Computed values

## low-cristobalite SiO2 (101) facet carrying trimethylsilyloxy groups at 2.4/nm² and OH at 2.4/nm², F atom (bonded to C of the surface; accepting an H bond from O) of reacted F2 (split into F (on Si) and CH3F (with CH3 from the slab, with no bond to the surface)), coverage 0.61 per nm²
r²SCAN ΔSCF on r²SCAN+rVV10 geometries results
remark: not checked against measurements; one of several forms of this termination; other products may be lower
F 1s CLS vs. F-bonded F in gas-phase F2: -5.07 eV
F 1s initial-state shift vs F bound to F in gaseous F2: -3.29 eV
final-state part of ΔBE(F 1s) vs. F bonded to F in F2(g): -1.78 eV

## Fe–Ta pair (neutral atoms, isolated), lowest electronic state found
scalar-relativistic r²SCAN results
highest occupied orbital eigenvalue ε_H at 0.3 Å: -5.12 eV
highest occupied orbital eigenvalue ε_H at 0.35 Å: -6.76 eV
highest occupied orbital eigenvalue ε_H at 0.4 Å: -5.51 eV
highest occupied orbital eigenvalue ε_H at 0.45 Å: -4.24 eV
highest occupied orbital eigenvalue ε_H at 0.5 Å: -4.28 eV
highest occupied orbital eigenvalue ε_H at 0.6 Å: -3.50 eV

## AlN(0001) with NH3 adsorbed on a quarter of the first-layer Al atoms and NH2 on all the others, O atom (in C5HF6O2, which has no bond to the surface; bonded to C; accepting an H bond from N; one of 2 alike) of reacted hexafluoroacetylacetone (enol) (split into C5HF6O2 (with no bond to the surface) and H (on N)), coverage 1.00 per nm²
PBEsol ΔSCF on r²SCAN+rVV10 geometries results
remark: not checked against measurements; the slab has an unscreened polarization field; other products may be lower
core-level O 1s binding-energy shift (relative to O bonded to C in gaseous Hhfac): -3.94 eV

## CF2 adsorbed on hydroxylated m-ZrO2(-111), 4.5 bridging OH nm⁻², coverage 0.75 per nm², intact
ωB97M-V//r²SCAN+rVV10 results
remark: not checked against measurements; at best metastable, as a reacted form is lower in r2SCAN+rVV10
adsorption energy (negative if bound): -1.61 eV

## gas-phase reaction AlMe2(NEtMe) → AlMe2 + NEtMe
ωB97M-V//PBE0-D3(BJ) results
remark: not checked against measurements
bond strength as the dissociation enthalpy at T = 298 K: 402.1 kJ mol⁻¹
Δ_rG (298 K, 1 bar): 347 kJ mol⁻¹
Δ_rG (500 K, 1 bar): 309 kJ mol⁻¹
Δ_rG (700 K, 1 bar): 271 kJ mol⁻¹

## clean Mo(110), Cl atom (bonded to Si) of intact adsorbed Si(nPr)Cl3, coverage 0.89 per nm²
r²SCAN+rVV10 results
remark: at best metastable, as a reacted form is lower
interatomic distance between bonded Cl and Si atoms: 2.04 Å
z − z(top heavy atom of the adsorbate-free surface): 5.6 Å

## non-crystalline In–Ga–Zn oxide with [In]:[Ga]:[Zn] = 5:1:6, O atom (bonded to 1 In, 1 Ga and 2 Zn; 3.18 Å from the defect) at interstitial H (charge -1; as H on metal; nearest metals Zn at 1.7 Å, Zn at 1.7 Å, Zn at 1.8 Å, In at 2.9 Å and Zn at 3.3 Å)
DFT (r2SCAN) results
remark: not checked against measurements; a learned potential made the glass; usually not the lowest form at this charge; includes a lasting rearrangement of the glass; without the cell's charged background, about 0.2 eV higher per unit of positive charge; with the core hole its sign may differ
initial-state O 1s core-level binding energy shift relative to the O average in the defect-free film: 0.02 eV
O 1s BE shift (initial state only, same atom, defective minus pristine): -0.02 eV

## tungstia (WO3) (space group P2_1/c), substitutional tantalum impurity at the tungsten site (TaW)
DFT (r2SCAN) results
remark: the spin is unsure
unpaired electron count at charge +2: 1
unpaired electron count at charge -1: 0.0

## Cu2O(100) with 5.6×10¹⁴ cm⁻² bridging OH (copper native oxide model), (dimethylamino)trimethylsilane adsorbed, 1.43 nm² cell
r²SCAN+rVV10 results
μ_cell(after adsorption) − μ_cell(before adsorption), positive for the positive end outward: 0.29 e Å
zero-point energy correction to the adsorption energy: 0.02 eV
harmonic adsorption entropy at 250 °C and 1 bar: -185 J/(mol K)

## amorphous InGaZnO4 (cooled at 3 K/ps), In atom (neighbours O at 2.02, 2.07, 2.12, 2.22 and 2.25 Å; nearest metal Ga at 3.07 Å; 2.33 Å from the defect) at an O vacancy (charge +2; the missing O was bonded to 3 In and 1 Zn; nearest metals In at 2.2 Å, In at 2.3 Å, In at 2.6 Å, Zn at 2.7 Å and Ga at 3.1 Å)
r²SCAN ΔSCF results
remark: not checked against measurements; a learned potential made the glass; without the cell's charged background, about 0.2 eV higher per unit of positive charge
In 3d XPS binding energy shift vs. the mean over In atoms in the defect-free film: 0.23 eV

## a regular Si-Si bond with added 2 F near the interface of nitrided SiO2 on Si(001), 1.2 Å into the Si from interface 1
hybrid DFT (HSE06) results
remark: one site in one model; not checked against measurements
E_b relative to 2 free F atoms (positive if bound), at fixed charge q = 0: 9.17 eV
binding energy (positive if bound) relative to 2 free F atoms (Fermi level at the VBM of Si): 9.17 eV
binding energy (positive if bound) relative to 2 free F atoms (Fermi level at mid-gap of Si): 9.17 eV
binding energy (positive if bound) relative to 2 free F atoms (Fermi level at the CBM of Si): 9.17 eV

## bixbyite In2O3 (space group Ia-3), C on O's site next to C on O's site, in its lowest form at each charge
DD-r²SCAN results
remark: not checked against measurements
(+4/+2) CTL above the VBM: 1.78 eV
pressure coefficient of ε(+4/+2) − E_V: -35 meV/GPa
pressure coefficient of E_C − ε(+4/+2): 71 meV/GPa

## (2×1)-reconstructed Ge(100) surface with each dimer atom capped by a single F, etch step (*Ge)2(*GeF)GeF + HF(g) → (*Ge)(*GeF)GeF2 + *GeH (HF breaking the Ge-Ge back bond), 1.28 nm² cell
RPBE//r²SCAN+rVV10 results
remark: not checked against measurements
initial-state adsorption energy E_ad (negative for binding): -0.13 eV
E_rxn (product minus isolated reactants): 0.62 eV

## amorphous gallium-zinc oxide (1:2 Ga:Zn), Ga atom (bonded to 4 O; 2.62 Å from the defect) at interstitial H (charge -1; as a hydroxyl; nearest metals Zn at 2.3 Å, Zn at 2.4 Å, Ga at 2.6 Å, Ga at 2.6 Å and Ga at 2.9 Å)
LAK on r²SCAN geometries results
remark: such values missed their lab check; a learned potential made the glass; metals trap two of the electrons, and in HSE06 such forms are almost never as stable as charge +1
⁷¹Ga quadrupole coupling constant (C_Q): -10.0 MHz

## NbO(O2)(OH)3(H2O)²⁻ ion in water solution, distorted pentagonal bipyramidal, singlet, ligand bound by 2 O; ligand, in any protonation state: peroxide
ωB97M-V/SMD//B3LYP-D4 with no outer waters results
lowest Wiberg bond order from Nb to the ligand's O: 0.62
highest Wiberg bond order from Nb to the ligand's O: 0.63
Wiberg bond index for Nb–O(oxido): 1.62
lowest Nb–OH Wiberg bond index: 0.55
maximum Nb–OH Wiberg bond index: 0.57
Nb–O(water) Wiberg bond order: 0.13

## the transition state for diffusion of H into the stepped Ru(10-15) surface, 1.0 H atoms/nm², between its most stable site on the surface and that up to 2.15 Å deep
rev-vdW-DF2 results
H z-coordinate relative to the top atoms of the clean slab (positive towards vacuum): -1.75 Å
H–Ru NN distance: 1.70 Å
AIM atomic charge q_H: -0.19 e

## amorphous Al2O3 with 7.2 OH per nm², MoO2Cl2 adsorbed on a full inhibitor layer of dichlorodimethylsilane (bound by SiMe2Cl2 + H* → SiC2H6Cl* + HCl; 3.6 per nm²), less one molecule per cell,, 1.11 nm² cell, gas at 10 Pa
transition-state theory on rev-vdW-DF2//r²SCAN+rVV10 results
remark: not checked against measurements; one patch of a glass that a learned potential made; the slab has a lower form; with estimated vibrations
log10(θ) at adsorption-desorption equilibrium for the intact molecule, 400 °C, reactions ignored: -9.3

## a parallel bilayer of MoSe2 in AbA BcB stacking, at -4% biaxial strain, sites lettered from the bottom, anions in capitals
rev-vdW-DF2 results
remark: not checked against measurements; sensitive to the choice of valence shells
vertical separation between the closest atomic planes of neighboring layers: 3.233 Å

## MFM capacitor at V = 0 (film: Pca21 Hf0.5Zr0.5O2 (001), both electrodes: TaC (111) with Ta termination), 8 cation planes thick, ordered alloy, rock-salt TaC strained to fit the film, abrupt single-domain model, polarization counted from cubic fluorite, planes counted from the interface that the polarization points away from
r²SCAN+rVV10 results
remark: not checked against measurements
plane-resolved DOS at E = E_F in cation plane no. 1: 0.19 per eV per cation
plane-resolved DOS at E = E_F in cation plane no. 2: 0.012 per eV per cation
plane-resolved DOS at E = E_F in cation plane no. 3: 0.00080 per eV per cation
plane-resolved DOS at E = E_F in cation plane no. 4: 7.7e-05 per eV per cation
plane-resolved DOS at E = E_F in cation plane no. 5: 5.8e-05 per eV per cation
plane-resolved DOS at E = E_F in cation plane no. 6: 0.00086 per eV per cation

## gaseous Ga(C11H24NOS)3 (C11H24NOS has SMILES CCN(CC)CC([O-])CSC(C)(C)C), from the crystal with space group P-1, 2 formula units per primitive cell
rev-vdW-DF2 results
dipole moment magnitude: 0.46 D
average gallium–oxygen bond length: 1.868 Å
average gallium–nitrogen bond length: 2.215 Å

## LaAg2Si2 (space group I4/mmm), r2SCAN structure
LAK + Boltzmann transport with a constant mean free path results
remark: the same calculation in r2SCAN missed its lab check
Hall carrier density at 295 K from the absolute value of the average Hall coefficient: 1.75 ×10²² cm⁻³
μ_H(295 K) per nm of mean free path: 1.71 cm² V⁻¹ s⁻¹

## single Zn atom on freestanding graphene with a H-terminated four-atom hole (one C and its three neighbours), one H on each of 6 rim atoms
r²SCAN+rVV10 results
remark: this method missed its lab check
−ΔE_ads at the most stable site, relative to the free atom: 0.18 eV
relative energy of the permeation transition state (reference: isolated atom): 1.30 eV
energy change on moving one Zn atom from the bulk to its most stable site: 1.50 eV
formation energy of the pass-through transition state, referenced to bulk Zn: 2.99 eV
energy of the lowest-energy site referenced to the adatom on the pristine sheet: -0.04 eV
relative energy of the pass-through transition state (zero: adatom on pristine sheet): 1.44 eV

## 180° domain wall on the (10-10) plane in wurtzite Al0.574Zn0.213Ti0.213N, the zigzag inversion boundary IDB*, one random arrangement of 216 sites
r²SCAN on r²SCAN+rVV10 geometries results
remark: not checked against measurements; the path didn't fully converge
mean E_b for domain wall motion by one step, wall kept flat: 327 mJ/m²

## P21/c monoclinic phase of Hf0.5Zr0.5O2 with Fe dopants at 18.8% of cation sites and charge-neutralizing O vacancies at 4.69% of sites, stress-free, one quasi-random Hf13Zr13Fe6O61 cell
DFT (LDA) results
remark: not checked against measurements; an electronic state is unsure
calculated energy band gap (counting any defect levels): 0.13 eV